First-principles data

- Y4PtNi3 (space group I4/mmm): r2SCAN+rVV10 (remark: doubtful: it includes the strain energy of another functional's geometry) energy of formation -0.56 eV per atom
- Au2Pb2ScY (space group P3m1, no. 156): PBEsol energy of formation -0.62 eV per atom